Calculated properties

r2SCAN with spin–orbit coupling + Boltzmann transport with a constant mean free path gives CuGaZr in P63/mmc (r2SCAN structure) (remark: the same calculation in r2SCAN missed its lab check; the lattice has imaginary phonons at 295 K in one or more functionals) an apparent carrier density from the size of the mean Hall coefficient at 295 K of 3.18 ×10²² cm⁻³ and a Hall mobility at 295 K per nm of mean free path of 1.80 cm²/(V s). PBEsol on rescaled r2SCAN geometries gives a freestanding [001]-oriented nanowire, 0.55 nm in diameter, of titanium monosilicide in Pnma (8 atoms per repeat, as Ti4Si4) (remark: a lower magnetic state may have been missed; the density wasn't fully converged) a largest atomic magnetic moment of 0.42 μB, a lowest atomic magnetic moment (negative if opposed to the largest) of -0.01 μB and a net sum of the atomic magnetic moments (per 8-atom cell) of 0.63 μB. rev-vdW-DF2 gives F_ad on free-standing ML β-As (remark: not checked against measurements) a binding energy of the free neutral atom to the sheet (positive if bound) of 2.99 eV. r2SCAN gives InPtSc in P-62m (r2SCAN structure) a product ρλ of resistivity and mean free path (constant mean free path, along a) of 21.4 ×10⁻¹⁶ Ω m², a product ρλ of resistivity and mean free path (constant mean free path, along c) of 9.50 ×10⁻¹⁶ Ω m² and a product ρλ of resistivity and mean free path (constant mean free path, from the conductivity's mean over directions) of 15.1 ×10⁻¹⁶ Ω m².